Computed values

DFT (PBEsol) predicts that a (100) film of GeO₂ (about 11 Å thick, with Se for the outermost O) has a work function φ of 4.7 eV. PET-OMat-S+D3(BJ) (machine-learned potential) predicts that CsKRb2I2Br2 (I-4m2) has a mean atomic volume of 46 A^3/atom. DFT (PBEsol) gives the (0001) facet of hexagonal close-packed Ru (6.4 Å film) a mean NN distance of 2.571 Å, a distance between the top and bottom atomic planes of the slab of 4.098 Å and a separation of the closest pair of atoms of 2.571 Å. PET-OMat-S (machine-learned potential) gives S_As (site 4 of 5) in InGa₅PAs₅ (No. 156) (1 in 15) a substitution energy of -0.1 eV. HSE06@PBE gives a sheet of W₂MoS₃Se₃ (No. 8) (2 layers) a calculated smallest direct gap of 1.994 eV. PBE+D3(BJ) predicts that a sheet of CdCl2-type NiCl₂ (No. 166) (3 layers) has an energy of cleavage of 0.2 J/m². DFT (PBEsol) gives the (010) facet of ordered W₀.₈Mo₀.₂ (No. 69) (4.5 Å film) a work function φ of 4.7 eV. AM05 predicts that V_Al⁰ (site 3 of 4) in ordered In₀.₂Al₀.₈Sb (No. 1) (30-atom cell) (remark: doubtful) has a total magnetization of the cell of 0.911 μ_B. DFT (PBEsol) predicts that the (11-20) surface of WP (P-6m2) (8.0 Å film) has a specific surface energy of 2.7 J/m². DFT (PBEsol) predicts that the (111) facet of L12 TiZn₃ (11.1 Å film) has a work function φ of 3.9 eV. DFT (PBE) predicts that Ga_Ge (site 4 of 4) in ordered Ge₀.₈Si₀.₂ (No. 12) (1 in 24) has a lattice constant a of 6.992 Å, a b-axis length of 4.042 Å, a c lattice constant of 16.56 Å, an average distance from the dopant site to its 4 nearest neighbors of 2.465 Å and a relative change in mean atomic volume of 0.035 %. DFT (PBEsol) gives ordered Ba₀.₅Sr₀.₅Zr₀.₅Ti₀.₅O₃ (No. 25) an isotropic shear modulus μ (Hill approximation) of 85.78 GPa, a Young's modulus (Voigt–Reuss–Hill average) of 215.5 GPa, a highest Γ-point phonon frequency of the simulation cell of 777.1 cm-1, a ν (Hill average) of 0.256, a vL (polycrystal) of 6.785 km/s and a polycrystalline transverse sound velocity of 3.886 km/s. AM05 gives Cu_Al⁰ (next to 5 Al, 3 Cu, 2 Mo and 2 Ta) in TaMo₂Cu₂Al₆ (No. 8) (33-atom cell) an electronic density of states near the Fermi level (within about 0.4 eV) of 0.503 states/eV per atom. DFT-LDA gives P_Ga⁰ in ordered In₀.₇₅Ga₀.₂₅P₀.₇₅As₀.₂₅ (No. 160) (32-atom cell, from the pure elements) (remark: doubtful: it includes the strain energy of another functional's geometry) a ΔEf of 2.0 eV. DFT (PBE) predicts that IrPdGe (P4/nmm) has a lattice constant a of 3.896 Å, a c lattice constant of 6.334 Å, a mass density of 12.82 g/cm3, a mean NN distance of 2.443 Å and a separation of the closest pair of atoms of 2.416 Å. RPBE predicts that the (010) surface of GeSiN2O (Cm) (9.0 Å film) has a calculated band-gap energy of 1.8 eV. SevenNet-0 (machine-learned potential) gives the (100) facet of SrAg₂Sn₂ (No. 139) (4.6 Å film) a specific surface energy of 0.5 J/m². TPSS gives InGa₆Sb₇ (No. 44) a calculated gap between the highest occupied and lowest unoccupied levels of 0.000 eV. optB88-vdW gives the (010) facet of PdSeS (No. 29) (5.7 Å film) an ionization energy of 5.4 eV. PET-OMat-S (machine-learned potential) gives a sheet of In8Se4TeS3 (remark: doubtful: the cell and its end members may not have kept one structure) a mixing enthalpy ΔH_mix with respect to In₂SeS and In₂SeTe in the same 2D structure of -3.623 meV atom⁻¹. DFT-LDA gives rock-salt CdSe (remark: doubtful) an electronic density of states near the Fermi level (within about 0.2 eV) of 0.228 states/eV per atom. PBE+D3(BJ) predicts that a sheet of vulcanite (CuTe) (Pmmn) (3 layers) has a mean NN distance of 2.588 Å, a z_max − z_min of the atomic positions of 17.46 Å and an average layer spacing d_avg of 6.779 Å. PET-OMat-S (machine-learned potential) predicts that L10 NiPd (No. 123) has a lowest zone-center optical phonon frequency (negative if imaginary) of 180.5 cm-1. r2SCAN+D3(BJ) gives a sheet of LiOH (No. 129) (2 layers) an energy of cleavage of 0.5 J/m². RPBE gives Cl substituting for Se in Se (Pbam) (1 in 32) (remark: doubtful) an electronic density of states near the Fermi level (within about 0.4 eV) of 0.442 states/eV per atom. DFT-LDA predicts that ordered Sb₂Se₁.₅Te₁.₅ (No. 8) has a formation energy from the elements of -0.1 eV atom⁻¹. PBE+D3(BJ) predicts that BiSbBr6 (C2) has an average layer spacing d_avg of 6.423 Å. SevenNet-0 (machine-learned potential) predicts that MgZn₂O₃ (No. 8) has a formation energy from the elements of -1.9 eV atom⁻¹. DFT (PBE) gives IrCuAl₂ (No. 47) (under -3% of biaxial strain in the (100) plane) a lattice constant a of 2.907 Å, a b-axis length of 3.151 Å and a c lattice constant of 5.851 Å. MACE-MPA-0 (machine-learned potential) predicts that V_Zr⁰ (site 3 of 3) in Zr₁₀Al₆O (No. 162) (34-atom cell, from the pure elements) has a ΔEf of 2.3 eV. DFT (PBEsol) gives the (0001) facet of ordered Hf₀.₂₅Zr₀.₇₅ (No. 194) (10.2 Å film) a mean NN distance of 3.008 Å, a distance between the top and bottom atomic planes of the slab of 7.453 Å and a separation of the closest pair of atoms of 3.008 Å. PET-OMat-S+D3(BJ) (machine-learned potential) predicts that BiSb3Se3Te3 (Pm) has a formation energy from the elements of -0.2 eV atom⁻¹.